We ran r2SCAN+rVV10 on Ta_Zr (next to 12 Co, 1 Nb and 3 Zr) in Co8NbZr3 (space group R3m) (with 11.1% tantalum) and found that its DOS within ~0.4 eV of E_F is 1.231 states/eV per atom.

We ran DFT (LDA) on the (100) face of InAgAu2 (space group I-4m2) (film 10.2 angstroms in thickness) (remark: doubtful) and found that its DOS within ~0.2 eV of E_F is 0.303 states/eV per atom.

When Na_Si in β-cristobalite silica (space group I-42d) (1-in-16 replacement) is calculated with DFT (r2SCAN), the net μ_spin per cell is 3 μ_B and the maximum atom-resolved spin moment is 0.521 μ_B.

We ran PET-OMat-S (machine-learned potential) on Al4Ru5Co3Ta4 (space group P-43m) and found that its atomic volume is 14 A^3/atom.

We ran DFT (r2SCAN) on Sn substituting for Ga in V6PtGa (space group Pm-3) (1 in 4) and found that its DOS within ~0.4 eV of E_F is 1.127 states/eV per atom.

We ran DFT (r2SCAN) on V_Se× (site 9 of 9) in Sn3Ta2SSe9 (space group P1) (30 atoms/cell) and found that its calculated maximum bandgap in the neighbourhood of the Fermi energy is 0.337 eV and its calculated electronic gap between occupied and empty levels is 0.337 eV.

We ran MS-PBEl on Au_B in low-pressure magnesium boron nitride (1-in-6 replacement) (remark: doubtful: it includes the strain energy of another functional's geometry) and found that its substitution energy E_sub is 5.0 eV.

When the (001) face of NiMoB2 (space group Pnma) (film 13.4 angstroms in thickness) is calculated with DFT (LDA), the DOS within ~0.2 eV of E_F is 0.325 states/eV per atom.

We ran hybrid DFT (HSE06) on Al4GaIn3SbAs7 (space group Pm) and found that its E_form is -0.4 eV atom⁻¹.

We ran hybrid DFT (HSE06) on the (001) face of Sn4Au5 (space group I4/m) (film 4.1 angstroms in thickness) and found that its calculated band gap is 0.0 eV.

We ran SevenNet-0 (machine-learned potential) on Zn_Ga in Al2GaPt4Y (space group R-3m) (1-in-4 replacement) and found that its substitution energy E_sub is -0.1 eV.

When Al2Fe5Si (space group Fmmm) is calculated with DFT (LDA) (remark: doubtful: the average over energy may be far from the value at the Fermi level itself, and can even change the other way), the DOS within ~0.4 eV of E_F is 0.912 states/eV per atom.

When Pt3Au2 (space group P-3m1) is calculated with DFT (r2SCAN), the DOS within ~0.4 eV of E_F is 0.879 states/eV per atom.

When InSc2S (space group R3m) is calculated with MACE-MPA-0 (machine-learned potential) (remark: without LO-TO splitting), the highest-frequency Γ mode without LO–TO splitting is 314 1/cm.

We ran DFT (r2SCAN) on Sb_Se in Ba3SeF3 (space group R-3) (1-in-4 replacement) and found that its unit cell dimension a is 7.787 Å, its unit-cell parameter c is 22.82 Å, its avg. dopant–NN distance (6 neighbors) is 3.344 Å and its ΔV_atom/V_atom is 2.349 %.

When a sheet of VSe2 (space group R3m) (2 layers) is calculated with r2SCAN+D3(BJ), the maximum atom-resolved spin moment is 1.109 μ_B.